Calculated properties

clean (110) facet of W, reaction MoCl5 → MoCl4* + Cl* at a full inhibitor layer of trimethoxy(phenyl)silane (bound by SiPh(OMe)3 → SiC9H13O3* + ½ H2; 1.3 per nm²), less one molecule per cell,, 1.48 nm² supercell, gas pressure 10 Pa by transition-state theory on rev-vdW-DF2//r2SCAN+rVV10 (remark: not checked against measurements; an unconfirmed saddle; other bonds change too; with estimated vibrations) → log10 of the reverse rate constant in s⁻¹ (400 °C) 11.8
clean (0001) facet of Ru, reaction MoCl5 → MoCl5* (between the inhibitors) at a full inhibitor layer of butanethiol (bound by BuSH → C4H9S* + ½ H2; 5.7 per nm²), less one molecule per cell,, 1.57 nm² supercell, gas pressure 10 Pa by transition-state theory on r2SCAN+rVV10 (remark: not checked against measurements; from a constrained structure, not a true saddle; the inhibitors move aside, over an unknown barrier; the top may be a constrained point on the way into the layer; with estimated vibrations) → log10 of the reverse rate constant in s⁻¹ (400 °C) -0.2, log10 of the reaction probability per collision (400 °C) 0.0